First-principles data

At the r2SCAN+U level, K2CdNiF6 (space group Fm-3m) shows a mean combined spin moment of each Ni atom and the polarization it induces of 2 μ_B.
According to DFT (r2SCAN), Mn4Cu3AgO12 (space group No. 204) has a mean combined spin moment of each Mn atom and the polarization it induces of 2.31 μ_B.
According to DFT (r2SCAN), Li3CaCrN3 (space group R-3) has a mean combined spin moment of each Cr atom and the polarization it induces of 1 μ_B.
At the DFT (r2SCAN) level, Gd2ZnS2O14Te2 (space group No. 2) shows a mean combined spin moment of each Gd atom and the polarization it induces of 7 μ_B.
According to DFT (r2SCAN), CuCrSe2 (copper chromium diselenide) (space group No. 160) has a mean combined spin moment of each Cr atom and the polarization it induces of 3 μ_B.
According to DFT (r2SCAN), Rh2Ba3O7 (space group No. 139) has a mean combined spin moment of each Rh atom and the polarization it induces of 1.06 μ_B.
At the r2SCAN+U+rVV10 level, NaTl2TiI6 (space group P1) shows a mean combined spin moment of each Ti atom and the polarization it induces of 1 μ_B.
According to DFT (r2SCAN), MnCaBaSe3 (space group No. 63) has a mean combined spin moment of each Mn atom and the polarization it induces of 4.92 μ_B.
At the DFT (r2SCAN) level, LaSc2Mg3 (space group P4/mmm) shows a mean combined spin moment of each La atom and the polarization it induces of 0.20 μ_B and a mean combined spin moment of each Sc atom and the polarization it induces of 0.37 μ_B.
At the DFT (r2SCAN) level, MnRbP (space group No. 129) shows a mean combined spin moment of each Mn atom and the polarization it induces of 4.55 μ_B.
According to DFT (r2SCAN), Ag2PdF8 (space group C2/m) has a mean combined spin moment of each Ag atom and the polarization it induces of 1 μ_B.
At the DFT (r2SCAN) level, RhCaO3 (space group No. 182) shows a mean combined spin moment of each Rh atom and the polarization it induces of 0.98 μ_B.